We ran PBEsol (partly with r2SCAN force constants) + T-matrix and Boltzmann transport on C-site N in 3C-carborundum (charge +1, no free-carrier scattering) (remark: the same calculation in r2SCAN missed its lab check on dopants that give free carriers; the defect's scattering is probably a little low; the change in the bonds probably reaches beyond the atoms calculated) and found that its number density of defects degrading the 300 K lattice thermal conductivity by 10% is 3.2e+20 cm^-3.